| formula | space group | theory | result |
|---|---|---|---|
| YCu5Zn7 | No. 44 | r2SCAN | plasma frequency 4.84 eV; rms Fermi velocity 5.26 ×10⁵ m/s; resistivity times mean free path 12.1 ×10⁻¹⁶ Ω m²; lowest plasma frequency 4.71 eV; highest plasma frequency 5.03 eV; resistivity times mean free path along best axis 11.1 ×10⁻¹⁶ Ω m² |
| Ca3Ni6Sb4As2 | Immm | r2SCAN | states at the Fermi level 0.48 per eV per atom |
| FeIr2 | No. 139 | r2SCAN | mean Bader basin volume (Fe) 9.5 Å³; mean Bader basin volume (Ir) 15.6 Å³ |
| Mg2Ga2Sn | No. 127 | r2SCAN | states at the Fermi level per eV per atom of its element (Ga 4s) 0.098; states at the Fermi level per eV per atom of its element (Ga 4p) 0.38; states at the Fermi level per eV per atom of its element (Sn 5s) 0.081; states at the Fermi level per eV per atom of its element (Sn 5p) 0.43 |
| Ca5IrAu2 | Pbam | r2SCAN | mean Bader basin volume (Ca) 15.7 Å³; mean Bader basin volume (Ir) 47.4 Å³; mean Bader basin volume (Au) 44.2 Å³ |
| LaCuGa5 | No. 123 | r2SCAN | colour CIELAB (L*) 88; colour CIELAB (a*) -2; colour CIELAB (b*) 3; colour CIELAB (C*) 3 |
| V12AlSn3 | No. 47 | r2SCAN | electrons per atom (filled shells, Sn 5p) 3.3; band centre from the Fermi level (filled shells, Sn 5p) -3.42 eV |
| YBi2 | No. 62 | r2SCAN+rVV10 | unscreened plasma energy of free electrons 3.11 eV; least unscreened plasma energy over polarisations 2.31 eV; lowest plasmon 13.68 eV; sunlight absorbed by an opaque piece 43 %; daylight through a 10 nm film 15 %; width of hyperbolic range 0.00 eV |